Calculated properties

formula, symmetry, case, functional, remark, result
AlFeLa3S7(10-10) surface, "P6_3, hexagonal", a half-occupied layer of Fe termination above S, r2SCAN, -, surface energy 0.65 J/m2
Nb2AlC MAX phase, P63/mmc, dilute Bi solute, r2SCAN, it replaces Al, heat of solution at saturation 0.89 eV; change of volume 8.3 Å³ per solute atom
As2MnRuSr(101) surface, "I-4m2, tetragonal", As termination above Ru, r2SCAN, -, work function 4.34 eV
LaPtIn, P-62m, "(10-10) surface, ending in half a plane of LaPtIn over In", r2SCAN, -, work function 3.51 eV
BiTe2Tl(10-11) surface, "R-3m, rhombohedral", a half-occupied layer of Tl termination above Te, r2SCAN+rVV10, -, outer atoms move out from slab middle (Tl) -0.21 Å
alpha-GeTe, "R3m, rhombohedral", As interstitial, r2SCAN+rVV10 with HSE06 band edges, -, transition level above valence band (0/-1) 0.16 eV; transition level below conduction band (0/-1) 0.57 eV
Cr2IrV8(40-3) surface, "C2/m, monoclinic", Cr2IrV8 termination above Cr2IrV8, r2SCAN, -, work function 4.85 eV
Fe2Ga2S5, "P-3m1, trigonal", -, HSE06, -, computed layer band gap 2.05 eV
LiYW2O8, P2/c, "(011) surface, ending in half a plane of Li2O2 over O, from the bulk band edges", HSE06, -, electron affinity 3.65 eV
AlSb, "F-43m, cubic", "Ti replacing Al, in the growth that favours it most", r2SCAN+rVV10 with HSE06 band edges, -, formation energy with Fermi level at valence band top (charge +1) 1.24 eV; formation energy with Fermi level at valence band top (charge 0) 1.69 eV; formation energy with Fermi level at valence band top (charge -1) 2.73 eV
Ga2Te5, I4/m, Ga vacancy, r2SCAN+rVV10 with HSE06 band edges, -, transition level above valence band (-1/-3) 0.50 eV; transition level below conduction band (-1/-3) 1.01 eV
4H-CSi, -, C-on-Si antisite defect adjacent to vanadium replacing Si, r2SCAN, -, binding energy (positive if they attract) (C_Si(0) + V_Si(+1) → C_Si–V_Si(+1)) 0.05 eV; binding energy (positive if they attract) (C_Si(0) + V_Si(0) → C_Si–V_Si(0)) 0.21 eV; binding energy (positive if they attract) (C_Si(0) + V_Si(-1) → C_Si–V_Si(-1)) 0.15 eV
Pb5(PO4)3Cl, P63/m, "(10-12) surface, ending in O (out of Pb2O) over half a plane of Pb2O2, O, half a plane of Pb2P2O2, half a plane of Pb2O2, 2 Pb (out of Pb2O) and O", r2SCAN, -, outer atoms move out from slab middle (O) -0.13 Å
CuGd2RbSe4(011) surface, "Cmcm, orthorhombic", "Se termination above Rb and Gd, from the bulk band edges", HSE06, -, ionization potential 4.43 eV
LaMg4Rh(001) surface, "Pmma, orthorhombic", "Rh termination above 2 Mg and, on the other side, Mg termination above 2 Mg", r2SCAN, -, mean surface energy 0.92 J/m²; mean tensile surface stress averaged over directions 0.1 N/m
Al3Cu2, "P-3m1, trigonal", "Al and Cu on each other's sites, charge: 0", r2SCAN, -, energy to exchange two nearby atoms 1.30 eV